Calculated properties

Sc3LaO6 in R3 / RPBE (remark: doubtful) / conduction-band effective mass 3.62 m₀
TiWO5 in I4mm / vdW-DF (remark: doubtful) / conduction-band effective mass 0.39 m₀
AlGa2Sc3N6 in P3m1 / DFT (PBE) / conduction-band effective mass 0.27 m₀
Sn3HfO8 in Cmmm, pressurized to 3 GPa / r2SCAN meta-GGA / conduction-band effective mass 0.24 m₀
GeSi3C3Sn in C2 / optB88-vdW / conduction-band effective mass 0.25 m₀
BiKO2 in R-3m / PBE+D3 / conduction-band effective mass 0.35 m₀
carbon dioxide in C2/c / DFT (PBEsol) / conduction-band effective mass 0.96 m₀
AlIn2N3 in Cmc21, -1.6% (100) biaxial strain / revPBE+D3(BJ) / conduction-band effective mass 0.14 m₀
B3N2P in Imm2, +0.8% uniaxial strain along [100] / mBJ / conduction-band effective mass 0.38 m₀
Li8Se3O in Pm-3m, keeping the Li8S3O lattice / RPBE / conduction-band effective mass 0.44 m₀
GaAl6N7 in R3m, +0.5% biaxial strain in the (0001) plane / DFT (PBEsol) / conduction-band effective mass 0.38 m₀
Cu7InO4 in P2/m, -1.5% (100) biaxial strain / PBE+U / conduction-band effective mass 0.84 m₀
sodium tetrachloroindate in R-3m, pressurized to 4.5 GPa / PBE+D3(BJ) / conduction-band effective mass 0.47 m₀
beta-YPS in C2/m / DFT (PBE) / conduction-band effective mass 0.53 m₀
AlGaScN3 in P3m1 / DFT (PBEsol) / conduction-band effective mass 0.45 m₀
ZrGeSi2O8 in C2/m / AM05 / conduction-band effective mass 0.94 m₀